interstitial H at the coincidence interface of Al3Sc(111) with N-terminated wurtzite AlN(000-1), one solute atom per 1.16 nm², matched at 4:13 surface cells, rotated by 13.9°, AlN strained by 3.2% and 3.2% by r2SCAN (remark: this method missed its lab check; an idealized interface, with no sites tried inside the AlN; on the faces it's nearly two separate defects; the conductor would break within itself first; the fracture surfaces are metastable; includes a transfer of charge that parted faces wouldn't have) → free-surface minus interface segregation energy per solute atom (Rice-Wang, negative = embrittling), with the solute on the AlN fracture surface -2.09 eV, shift in the work of separation per unit interface area due to segregation, for cleavage leaving the solute on AlN -0.29 J/m^2
Ni-segregated Cu(111)/3C-SiC(1̄1̄1̄) coincidence interface, C-terminated, one solute per 0.72 nm² of interface, lattice-matched at 13:9 surface cells with a 13.9° twist, mismatch strain of -1.4% and -1.4% taken up by SiC by RPBE (remark: the same calculation in r2SCAN missed its lab check; an idealized interface, with no sites tried inside the SiC; includes a transfer of charge that parted faces wouldn't have) → free-surface minus interface segregation energy per solute atom (Rice-Wang, negative = embrittling), with the solute on the SiC fracture surface 0.25 eV